Computed values

Crystal, Space group, System, Theory, Remark, Result, measured
MnFeCo3Ni3, P4mm, -, DFT-PBEsol, -, total magnetic moment per atom 1.49 μB/atom, -
full-Heusler NaLi2Sb, Fm-3m, -, DFT (LDA), -, formation energy from the elements -0.64 eV atom⁻¹, -
HfPbO3, Amm2, +1.2% (100) biaxial strain, MACE-MPA-0 (machine-learned potential), -, total energy per atom referenced to zero strain 3.390 meV/atom; direction-averaged in-plane stress σip (positive for tension) 2.978 GPa, -
Ag2AuPtLu4, R-3m, -, DFT-PBEsol, -, "near-Fermi-level density of states (DOS, window half-width ≈ 0.2 eV) 0.528 states/eV per atom", -
Zr3Ge3N8, Imm2, -, DFT-PBEsol, doubtful, hole effective mass mh* harmonically averaged over directions 2.646 m₀, -
TiP, P63/mmc, -, DFT-PBEsol, -, formation energy from the elements -1.14 eV atom⁻¹, "formation enthalpy -283 kJ/mol (hexagonal, 298 K)"
AsSb3Se2Te4, R3m, -, PET-OMat-S+D3(BJ) (machine-learned potential), -, Hill shear modulus 17.96 GPa; Young's modulus (Voigt–Reuss–Hill average) 45.92 GPa; Poisson's ratio (Hill) 0.279, -
Al2TeSe, -, two-dimensional structure, DFT-r2SCAN, -, average two-dimensional elastic modulus E2D 67.78 N/m, -
MoVS3Te, -, "sheet, +2.4% biaxial strain in its plane", DFT-PBEsol, -, "near-Fermi-level density of states (DOS, window half-width ≈ 0.2 eV) 0.557 states/eV per atom; maximum spin magnetic moment on a single atom 0.000 μ_B; total energy per atom referenced to zero strain 12.01 meV/atom; average in-plane stress (tensile positive) 2.746 N/m", -
Ga3PNSb, P3m1, -, PET-OMAD-S (machine-learned potential), -, volume 19.4 Å^3/atom, -
Ti7ZrN4, Cm, -, DFT (LDA), -, "near-Fermi-level density of states (DOS, window half-width ≈ 0.4 eV) 0.528 states/eV per atom", -
SnMnO3, R-3, cell parameters taken from MnGeO3, DFT-r2SCAN, -, avg. NN distance rNN 1.971 Å; mean Sn-site bond distance (CN = 6) 2.015 Å, -